## H interstitial near the amorphous ZrO<sub>2</sub>/amorphous Al<sub>2</sub>O<sub>3</sub> interface, 4.2 Å from interface 2 in a-ZrO<sub>2</sub>, bonded to 1 O for q = +1 and to 2 Zr for q = -2
DFT-r2SCAN results
remark: one site in one model; the same calculation in HSE06 missed its lab check
transition level above valence band of amorphous ZrO2 (+1/-1): 2.82 eV

## near-interfacial V_O defect with one N atom added, a-ZrO<sub>2</sub> on a-SiO<sub>2</sub>, within non-crystalline ZrO<sub>2</sub>, 0.3 Å from interface no. 1
TASK results
remark: one site in one model; the same calculation in HSE06 missed its lab check
transition level above valence band of amorphous ZrO2 (+1/-1): 1.02 eV